Simulation summary

the tetragonal Ba3 Cl2 In2 O5(001) surface (space group I4/mmm) (against: water) was studied in DFT-r2SCAN, where its ionization potential (same functional as the slab calculation) equals 5.65 eV and its electron affinity calculated with the slab's functional equals 3.46 eV.